Simulation summary

Calculations on AlN (aluminum nitride) [P6_3mc] (B4 structure, fully relaxed (pure) shear in the (10-11)[-12-10] system) with r2SCAN meta-GGA yield an Al-N bond length (most elongated bond of this type) under a shear strain of 0% of 1.887 Å, an Al-N bond length (most elongated bond of this type) under a shear strain of 1.4% of 1.891 Å, an Al-N bond length (most elongated bond of this type) under a shear strain of 3.5% of 1.897 Å, an Al-N bond length (most elongated bond of this type) under a shear strain of 7% of 1.907 Å, an Al-N bond length (most elongated bond of this type) under a shear strain of 10.5% of 1.918 Å and an Al-N bond length (most elongated bond of this type) under a shear strain of 14% of 1.930 Å.